* gaseous AlF2I⁻, doublet, anion of: difluoroiodoaluminium: ωB97X-D3(BJ) zero-point energy 0.142 eV
* gas-phase reaction WOI2 → WOI + I: a collision-limit estimate on PBE0-D3(BJ) with Lindemann falloff (remark: not checked against measurements) log10 of an upper bound on the rate constant in s⁻¹ (300 °C, in 100 Pa of N2) -16.0
* amorphous oxide of In and Ga in the atomic ratio 3:1, Ga atom (bonded to 4 O at 1.81 to 1.88 Å), defect-free quenched configuration #2: r²SCAN (remark: such values missed their lab check; a learned potential made the glass) quadrupole coupling C_Q of ⁷¹Ga 18.3 MHz, field-gradient asymmetry η 0.24
* Si (elemental silicon) in Fd3̄m, ISF lying in the (111) plane, 2% biaxial tensile strain in the plane, periodic repeat of 44 Å: TASK on r²SCAN geometries (remark: not checked against measurements; a shift away from the gap comes only from the repetition) calculated band gap narrowing -0.026 eV, valence band edge relative to the perfect crystal's -0.013 eV, conduction band edge relative to the perfect crystal's 0.013 eV
* aqueous conversion of [Fe(CN)5(H2O)]³⁻ (octahedral, singlet, ligand bound by 5 C) to [Fe(CN)5]³⁻ (trigonal bipyramidal, quintet, ligand bound by 5 C), balanced by liquid water; ligand, in any protonation state: cyanide: PBE0-D3(BJ)/SMD//B3LYP-D4 with no outer waters (remark: not checked against measurements; a species may have a lower form) standard Gibbs energy change at 25 °C 41.1 kJ/mol
* clean Si(001)-2×1, strained by +1.5% in its plane, neutral C atom on Si's site, periodic cell with a 2.44 nm² cross section: HSE06-D3(BJ)//r²SCAN+rVV10 (remark: r2SCAN+rVV10 missed its lab check) segregation energy from the ninth atomic layer to the sixth atomic layer (negative if favourable) -0.03 eV
* wet-chemical Si-Ge bond oxidation in SiGe (Si(GeH₃)(OH)₂-GeH₃ cluster) by aqueous H₂O₂ containing HF, +3 explicit H2O, [preassociated etchant] = 1 M, stepwise oxidation: ωB97M-V/SMD//B3LYP-D4 (remark: this method missed its lab check; the change with temperature is unreliable; ωB97M-V's barriers for Ge and SiGe are far above those from measured etch rates) Gibbs energy barrier at 80 °C (largest rise from the reactants or any minimum reached first) 102.4 kJ/mol, log10 of the Eyring rate per bond in s⁻¹ (80 °C, 1 mol/L of preassociated etchant) -2.3
* amorphous InGaZnO₄ with a surface OH density of 6.9 nm⁻², Al atom (in AlClHO; bonded to O and Cl, and to 2 O of the surface) of the adsorbed product of the step O-AlCl2* + H2O → O-AlCl(OH)* + HCl (earlier: AlCl3 monomer binds at O-H and loses Cl as HCl), θ = 0.86 nm⁻²: r²SCAN ΔSCF on r²SCAN+rVV10 geometries (remark: not checked against measurements; one small patch, and a learned potential made the glass; the surface is metastable, as it has a lower form; the product may have lower forms) core-level Al 2p3/2 binding-energy shift (relative to Al bonded to 3 Cl in gaseous AlCl3) -4.07 eV, initial-state part of the Al 2p3/2 shift (relative to Al bonded to 3 Cl in gaseous AlCl3) -3.11 eV, final-state (screening) part of the Al 2p3/2 shift (relative to Al bonded to 3 Cl in gaseous AlCl3) -0.96 eV
* amorphous In-Ga-Zn oxide (In:Ga:Zn = 2:2:1), H atom (of a hydroxyl; nearest O at 1.004 and 1.62 Å; its O has Ga at 1.92 Å (which has 5 O), In at 2.29 Å (6 O), In at 2.43 Å (5 O)) at interstitial H (charge -1; as a hydroxyl; nearest metals Ga at 2.4 Å, Zn at 2.6 Å, Zn at 2.6 Å, In at 2.8 Å and Ga at 2.9 Å): LAK on r²SCAN geometries (remark: such values missed their lab check, which had only other elements; a learned potential made the glass; it may ionize in a larger cell; metals trap two of the electrons, and in HSE06 such forms are almost never as stable as charge +1) quadrupole coupling C_Q of ²H 0.185 MHz, field-gradient asymmetry η 0.03
* the reaction CHCHCHCHCC* + O* → CCHCHCHCC* + OH* on Mo(111): harmonic transition-state theory on rev-vdW-DF2 (remark: this method missed its lab check on barriers) log10 of the forward rate constant in s⁻¹ (200 °C, per site at unit coverages) 6.9, log10 of the forward rate constant in s⁻¹ (300 °C, per site at unit coverages) 7.9, log10 of the forward rate constant in s⁻¹ (400 °C, per site at unit coverages) 8.6, log10 of the backward rate constant in s⁻¹ (300 °C, per site at unit coverages) 7.9
* AlBr₂ adsorbed on an aluminum-terminated γ-TiAl(110) slab: rev-vdW-DF2 shortest bond from adsorbate Al to surface Ti 2.57 Å, shortest bond from adsorbate Al to surface Al 2.84 Å, shortest bond from adsorbate Br to surface Al 2.79 Å, Al-Br bond length within the adsorbate 2.42 Å
* the gas-phase dissociative ionization e⁻ + MoF3Cl → MoF3⁺ + Cl + 2 e⁻: r²SCAN-D4//ωB97X-D3(BJ) (remark: not checked against measurements) thermochemical threshold energy at 0 K 12.84 eV
* WSi₂ (tungsten silicide) in I4/mmm, random distribution of Si on the W sublattice, W-site fraction 17%, overall site fraction 5.8/100: PBEsol root-mean-square displacement of the atoms from their lattice sites 0.14 Å, largest principal strain against the perfect crystal at equal volume (in any cell, uncertain by up to 2 points) 0.9 %
* ZB indium monoarsenide, substitutional Si on the As site, defects of charge -1 at 1×10²⁰ cm⁻³, 300 K, single-mode relaxation time approximation, no scattering by free electrons or holes: r²SCAN + T-matrix and Boltzmann transport (remark: this method missed its lab check on dopants that give free carriers; the defect's scattering is probably a little low; the host's gap nearly or wholly closes in this functional) phonon frequency (below which 50% of the heat is carried) 1.1 THz, phonon mean free path (below which 50% of the heat is carried) 400 nm
* clean TiN(100) vs. amorphous Si₃N₄ (4.3 NH₂/nm², 4.3 NH/nm²), initial uptake of tricarbonyl(2,3-dimethylbutadiene)ruthenium after the inhibitor trimethoxy(propyl)silane (100 Pa; a layer with a one-molecule gap in each cell wherever it stays), p_precursor = 10 Pa: transition-state theory on r²SCAN+rVV10 (no better than guessing on published processes) (remark: this method missed its lab check on sticking probabilities; first steps on ideal surfaces, not a film's selectivity; one patch of a glass that a learned potential made; the slab has a lower form; this approach missed its lab check on selectivity) log10 of the uptake rate on TiN(100) over that on Si3N4 (150 °C) 17.0, log10 of the uptake rate on TiN(100) over that on Si3N4 (250 °C) 14.6, log10 of the uptake rate on TiN(100) over that on Si3N4 (350 °C) 12.9
* polar orthorhombic HfO₂ (space group 29) with cation-site Mg at 6.25% and compensating O vacancies on 3.12% of the O sublattice, zero pressure, single Hf₃₀Mg₂O₆₂ SQS realization, uniform (no nucleation or domain walls) switching through the tetragonal phase: LDA (remark: the same calculation in r2SCAN+rVV10 missed its lab check; the tetragonal structure is distorted; real films switch at far lower fields) intrinsic coercive field from the path's steepest slope (forward) 13.4 MV/cm, intrinsic coercive field from the path's steepest slope (backward) 11.8 MV/cm
* TiB₂ (titanium diboride) in P6/mmm, Co diffusing interstitially: HSE06 on r²SCAN geometries (remark: not checked against measurements; a hybrid on so coarse a k-mesh is unreliable in a metal) migration barrier (within the (001) plane) 0.23 eV
* beta-trisilicon tetranitride in P6₃/m, Ir interstitial, total magnetization (μB): 0 for q = -1, 1 for q = -2: HISS (remark: one charge is never the lowest (negative U); from an extrapolated curve; such values missed their lab check) relaxation energy (charge -2, from the geometry of charge -1) 1.72 eV, Huang Rhys factor (charge -2, from the geometry of charge -1) 81
* a-InGaZnO (In:Ga:Zn = 4:1:1), O atom (bonded to 3 In; 3.10 Å from the defect) at an O vacancy (charge 0; the missing O was bonded to 3 In; nearest metals In at 1.5 Å, In at 1.9 Å, In at 2.9 Å, In at 3.5 Å and In at 3.7 Å): r²SCAN (remark: not checked against measurements; a learned potential made the glass; the structure isn't a minimum in HSE06; with the core hole its sign may differ) initial-state O 1s binding-energy shift (relative to its element's mean in the defect-free film) 0.11 eV, initial-state O 1s binding-energy shift (relative to the same atom without the defect) 0.05 eV
* fluorinated anatase TiO₂(101), with 10.3 F per nm², reaction Ti* + 4 F* + 4 Al(CH3)3(g) → Ti vacancy + Ti(CH3)4(g) + 4 AlF(CH3)2(g) at a top Ti atom (originally bonded to 4 O and 2 F), lateral cell area of 1.16 nm²: ωB97M-V//r²SCAN+rVV10 (remark: r2SCAN+rVV10 missed its lab check on which materials etch) overall reaction energy per atom removed 4.09 eV
* an intermediate of the gas-phase ligand exchange HfF4 + BH3 → HfHF3 + BH2F, singlet, with both the old and the new bonds: ωB97X-D3(BJ) B-F distance (bond that the reaction forms) 1.53 Å, B-F Mayer bond order (bond that the reaction forms) 0.67
* gaseous SbS2, name: antimony disulfide: binary-encounter-Bethe (BEB) theory on Hartree-Fock orbitals with an ωB97M-V threshold (remark: not checked against measurements; its ionization threshold is unsure) electron-impact ionization rate coefficient (Maxwellian electrons, kT = 2 eV) 5.8e-16 m³/s, electron-impact ionization rate coefficient (Maxwellian electrons, kT = 3 eV) 4.2e-15 m³/s, electron-impact ionization rate coefficient (Maxwellian electrons, kT = 5 eV) 2.3e-14 m³/s, electron-impact ionization rate coefficient (Maxwellian electrons, kT = 10 eV) 1e-13 m³/s
* GaN (P63mc) with Zn on 2.08% of the Ga sites (9.2×10²⁰ cm⁻³), periodic array of neutral dopants, at the undoped r2SCAN lattice, no spin-orbit coupling: HSE06 on r²SCAN geometries (remark: not checked against measurements) Fermi level below the valence band edge (undoped host with as many holes in rigid bands) 0.138 eV, density of states at the Fermi level (undoped host with as many holes in rigid bands) 1e+22 per eV per cm³
* trimethylgallium adsorbed on clean AlN(101̄0), coverage 1.08 per nm², reacted: split into GaCH3 (on Al and N) and 2 × CH3 (on Al), 2 Ga-C bonds opened: RPBE-D3//r²SCAN+rVV10 (remark: not checked against measurements; other products may be lower) reactive adsorption energy from the gas (negative if exothermic) -2.36 eV